{"formula": "La2YIn3Se6", "sg": "C2/m", "xc": "optB88-vdW", "electron effective mass [mₑ]": 0.75}
{"formula": "Ga3B4N4P3", "sg": "R3m", "case": "P = 4.5 GPa", "xc": "r²SCAN+rVV10", "calculated band gap E_g [eV]": 0.00}